Simulation summary

[DD-r2SCAN] Si2N2O (space group Cmc21), interstitial H, net spin 1 μB at charge 0 and 0 μB at charge -1 (remark: one charge is never the lowest (negative U); one vibration describes it poorly; such values missed their lab check): Huang Rhys factor (charge 0, from the geometry of charge -1) = 49, effective phonon energy (charge 0, along the 0/-1 configuration coordinate) = 51 meV, Huang Rhys factor (charge -1, from the geometry of charge 0) = 22, effective phonon energy (charge -1, along the 0/-1 configuration coordinate) = 105 meV, emission width at 0 K (hole capture at charge -1) = 0.66 eV
[harmonic transition-state theory on optB88-vdW//rev-vdW-DF2] surface reaction CC(C)O_ads → CCO_ads + C_ads over Ru(10-15) (remark: the same calculation in rev-vdW-DF2 missed its lab check on barriers): log10 of the forward rate constant in s⁻¹ (200 °C) = 5.3, log10 of the forward rate constant in s⁻¹ (300 °C) = 6.7, log10 of the forward rate constant in s⁻¹ (400 °C) = 7.8, log10 of the backward rate constant in s⁻¹ (300 °C, per site at unit coverages) = 0.4
[ωB97M-V//r2SCAN+rVV10] (100) HfF4, reaction Hf(HCOO)3* + F* + HCOOH(g) → Hf(HCOO)4* + HF(g) at a top Hf atom (originally bonded to 6 F), 1.52 nm² surface cell (remark: not checked against measurements; a state may be metastable): reaction energy of the ligand's uptake = 0.57 eV
[RPBE on PBEsol geometries] Rh (space group Fm-3m), Ge on Rh's site at the 1/2⟨110⟩ 60° dislocation, Burgers vector 1/2⟨110⟩, line along ⟨110⟩, glide plane (111), one defect per 8.0 Å of line (remark: the same calculation in r2SCAN missed its lab check in other metals): binding energy to the dislocation (positive if they attract) = 0.37 eV